At the r2SCAN meta-GGA level, rhombohedral La₂FeNiO₆ [R-3] (remark: doubtful) shows a formation energy of -2.6 eV/atom.
At the PET-OMAD-S (machine-learned potential) level, hexagonal AgCuAl₂O₄ [P-6m2] (+0.5% biaxial strain in the (0001) plane) shows a volume of 11 Å³/atom.
According to HSE12s, tetragonal Hf₂MoAu [P4/mmm] has a volume of 19 Å³/atom.
At the DFT (PBEsol) level, tetragonal ScRuCo₂C [P4/mmm] shows a lowest optical phonon at the zone centre (negative if imaginary) of 155.0 cm⁻¹.
At the LAK level, cubic sodium orthovanadate [P-43m] shows a formation energy of -2.4 eV/atom. In experiments on Na3VO4 (phase not stated), the formation enthalpy is -420 kcal/mol, or -2.28 eV/atom (298 K).
According to DFT (PBEsol), orthorhombic KLiCu₂Br₄ [I222] (+0.5% uniaxial strain along [010]) has a volume of 27 Å³/atom.
According to HSE06 hybrid DFT, WC [Cmcm] has a computed band gap of 0.0 eV. As measured, WC (P-6m2) has a band gap of 0 eV (a metal, no gap).
According to r2SCAN-L, ZrTaNb [I4mm] has a density of states within about 0.2 eV of the Fermi level of 1.383 states/eV per atom and a mean Fermi velocity of 3.467 10⁵ m/s.
At the r2SCAN+rVV10 level, tetragonal AuPt₂Sn [P4/mmm] shows a computed band gap of 0.0 eV.
At the r2SCAN+SOC level, orthorhombic MgIn₂Ru₃Ir₃Sn₃ [Imm2] shows a computed band gap of 0.0 eV.
At the MS1 level, rhombohedral HfTiNi₃W [R3m] shows a volume of 14 Å³/atom.
At the r2SCAN meta-GGA level, tetragonal Cs₃RbTe₂ [P-4m2] (at 0.5 GPa) shows a volume of 56 Å³/atom.
At the DFT (PBEsol) level, rhombohedral RbZn₄P₃ [R-3m] shows a shear modulus (Hill average) of 34.11 GPa, a Young's modulus (Hill average) of 85.31 GPa, an elastic constant C11 of 127.7 GPa, an elastic constant C12 of 42.47 GPa and an elastic constant C13 of 24.13 GPa.
At the HSE06 hybrid DFT level, TiCuAl2 [I-4m2] shows a lowest optical phonon at the zone centre (negative if imaginary) of 160.0 cm⁻¹.
According to PET-OMat-S (machine-learned potential), orthorhombic ZrTiSi [Fmmm] has a lowest optical phonon at the zone centre (negative if imaginary) of 145.0 cm⁻¹.
At the vdW-DF-C09 level, orthorhombic Mo₂RhIr [Pmmm] shows a computed band gap of 0.0 eV.
According to DFT (PBEsol), tetragonal CaScGa [P4/nmm] has a lattice constant a of 4.625 Å, a lattice constant c of 7.103 Å, a density of 3.383 g/cm³ and a mean distance to the nearest neighbour of 2.857 Å.
According to WC, rhombohedral HfZrNiGa₃ [R3m] has a density of states within about 0.4 eV of the Fermi level of 0.778 states/eV per atom.
At the DFT (PBEsol) level, Al2Zr2Zn [I4/mmm] shows a resistivity times mean free path, ρλ (along c) of 18.80 10⁻¹⁶ Ω m².
At the MACE-MPA-0 (machine-learned potential) level, triclinic GdAlTe₂ [P1] shows a volume of 27 Å³/atom.
According to PET-OMAD-S+D3(BJ) (machine-learned potential), orthorhombic BeZn₄SeTe₄ [Imm2] (-0.75% biaxial strain in the (001) plane) has a volume of 24 Å³/atom.
At the HSE03 level, tetragonal Cs₂ZnCl₅ [P4/mmm] shows a volume of 33 Å³/atom.
At the DFT (PBEsol) level, tetragonal Si₅CGe₄ [I-4m2] (+3.6% shear strain between [110] and [001]) shows a lowest optical phonon at the zone centre (negative if imaginary) of 72.24 cm⁻¹.
According to r2SCAN meta-GGA, monoclinic Ag₂SnSTeSe [Cc] has a formation energy of -0.2 eV/atom.